Simulation summary

Calculations on P4/mmm FePt(001) on I41/amd ThCl4(001) with r²SCAN+rVV10 with HSE06 band edges (remark: this method failed a lab check: a barrier's change between two metals on one substrate) yield a ΦBn of 0.90 eV and a ΦBp of 4.18 eV.